Compound	Space group	Case	Theory	Remark	Result
cubic InNi₃N	Pm3̄m	Zn-for-In substitution (Zn_In), 1-in-8 replacement	HSE12	-	mean density of states in a window of roughly ±0.4 eV centred on E_F 0.207 states/eV per atom
Nb4Ir3Rh	Pmmm	neutral Ir vacancy (next to 2 Ir, 8 Nb and 2 Rh), 32-atom cell	HSE	-	mean density of states in a window of roughly ±0.4 eV centred on E_F 0.675 states/eV per atom
tetragonal BiSn₂In₂Sb	P4̄m2	-	HSE	doubtful	mean density of states in a window of roughly ±0.4 eV centred on E_F 0.232 states/eV per atom
monoclinic Zn₅Ag₇Sr	C2	neutral Ag self-interstitial (Agᵢ), 26-atom supercell	r²SCAN	-	mean density of states in a window of roughly ±0.4 eV centred on E_F 0.299 states/eV per atom
tetragonal AlGa₂CuSr	I4̄m2	-	HSEsol	-	mean density of states in a window of roughly ±0.4 eV centred on E_F 0.301 states/eV per atom
monoclinic Sc₄As₂SeS	P2/m	Cl-for-S substitution (Cl_S), 1-in-4 replacement	HISS	-	mean density of states in a window of roughly ±0.4 eV centred on E_F 0.333 states/eV per atom
hexagonal InAg₅	P6̄2m	Pb-for-In substitution (Pb_In), 1-in-6 replacement	r²SCAN	-	mean density of states in a window of roughly ±0.4 eV centred on E_F 0.278 states/eV per atom
InTi₂N MAX phase	-	Gd-for-In substitution (Gd_In), 1-in-8 replacement	GGA-PBEsol	-	mean density of states in a window of roughly ±0.4 eV centred on E_F 0.628 states/eV per atom; spin polarization P close to the Fermi level 0.62 %; total magnetic moment per cell 8.178 Bohr magnetons; maximum local spin moment 7.145 Bohr magnetons